At the PBE level, CrFeNi2P2 in P-62m (-3% biaxial strain in the (0001) plane) shows a perpendicular strain ε<sub>⊥</sub> along the (0001) normal of 3.107 %.

According to PBE, ordered In<sub>0.75</sub>Al<sub>0.25</sub>As in R3m (-0.75% biaxial strain in the (0001) plane) has a perpendicular strain ε<sub>⊥</sub> along the (0001) normal of 0.446 %.

At the PBE level, alpha-LiAlO2 in R-3m (-1% biaxial strain in the (0001) plane) shows a perpendicular strain ε<sub>⊥</sub> along the (0001) normal of 0.217 %.

According to rev-vdW-DF2, SnTe<sub>4</sub>W in P-6m2 (+3% biaxial strain in the (0001) plane) has a perpendicular strain ε<sub>⊥</sub> along the (0001) normal of -1.255 %.

According to PBEsol, AsIn<sub>2</sub>N in P3m1 (+1% biaxial strain in the (0001) plane) has a perpendicular strain ε<sub>⊥</sub> along the (0001) normal of -0.689 %.

According to rev-vdW-DF2, TaMo3S4Se4 in P3m1 (+1% biaxial strain in the (0001) plane) has a perpendicular strain ε<sub>⊥</sub> along the (0001) normal of -0.406 %.

According to PBEsol, MnS in R-3m (-1.6% biaxial strain in the (0001) plane) has a perpendicular strain ε<sub>⊥</sub> along the (0001) normal of 1.479 %.

According to rev-vdW-DF2, boron nitride (BN) in P-6m2 (+0.8% biaxial strain in the (0001) plane) has a perpendicular strain ε<sub>⊥</sub> along the (0001) normal of 0.031 %.

At the rev-vdW-DF2 level, NiBrI in R3m (+4.5% biaxial strain in the (0001) plane) shows a perpendicular strain ε<sub>⊥</sub> along the (0001) normal of -2.871 %.

According to PBEsol, MgO<sub>3</sub>Zn<sub>2</sub> in P3m1 (-3% biaxial strain in the (0001) plane) has a perpendicular strain ε<sub>⊥</sub> along the (0001) normal of 3.010 %.

At the PBE level, AsBa<sub>2</sub>Br<sub>2</sub>Cs in P-6m2 (-1.5% biaxial strain in the (0001) plane) shows a perpendicular strain ε<sub>⊥</sub> along the (0001) normal of 0.799 %.

According to PBE, hexagonal BaVSe3 in P63/mmc (+1% biaxial strain in the (0001) plane) has a perpendicular strain ε<sub>⊥</sub> along the (0001) normal of -0.561 %.

According to PBEsol, AlInO<sub>3</sub> in R3c (-0.8% biaxial strain in the (0001) plane) has a perpendicular strain ε<sub>⊥</sub> along the (0001) normal of 0.598 %.

At the PBEsol level, Cd<sub>6</sub>S<sub>5</sub>Te in P3m1 (-2.25% biaxial strain in the (0001) plane) shows a perpendicular strain ε<sub>⊥</sub> along the (0001) normal of 2.057 %.

According to PBEsol, AlAs<sub>2</sub>In<sub>2</sub>Sb in P3m1 (-0.8% biaxial strain in the (0001) plane) has a perpendicular strain ε<sub>⊥</sub> along the (0001) normal of 0.485 %.

According to PBE, AlAsGaSb in P3m1 (-0.8% biaxial strain in the (0001) plane) has a perpendicular strain ε<sub>⊥</sub> along the (0001) normal of 0.322 %.

According to PBE, ZnSnO3 in R32 (-2.4% biaxial strain in the (0001) plane) has a perpendicular strain ε<sub>⊥</sub> along the (0001) normal of 2.048 %.

At the rev-vdW-DF2 level, 1T-FeCl2 in P-3m1 (-1% biaxial strain in the (0001) plane) shows a perpendicular strain ε<sub>⊥</sub> along the (0001) normal of 0.709 %.

According to PBEsol, CoCu<sub>2</sub>Ni<sub>2</sub> in R-3m (-1% biaxial strain in the (0001) plane) has a perpendicular strain ε<sub>⊥</sub> along the (0001) normal of 0.635 %.

At the r²SCAN level, 4H-germanium carbide (-2% biaxial strain in the (0001) plane) shows a perpendicular strain ε<sub>⊥</sub> along the (0001) normal of 0.429 %.

According to rev-vdW-DF2, Cu<sub>3</sub>Fe<sub>3</sub>SSe<sub>5</sub> in P3m1 (+2% biaxial strain in the (0001) plane) has a perpendicular strain ε<sub>⊥</sub> along the (0001) normal of -1.729 %.

At the PBE level, GdInN<sub>2</sub> in R-3m (+1% biaxial strain in the (0001) plane) shows a perpendicular strain ε<sub>⊥</sub> along the (0001) normal of -0.628 %.

According to LDA, AlB<sub>2</sub>N<sub>3</sub> in P6<sub>3</sub>mc (+1% biaxial strain in the (0001) plane) has a perpendicular strain ε<sub>⊥</sub> along the (0001) normal of -0.249 %.

At the PBE level, NbVN2 in P3m1 (+1% biaxial strain in the (0001) plane) shows a perpendicular strain ε<sub>⊥</sub> along the (0001) normal of -0.414 %.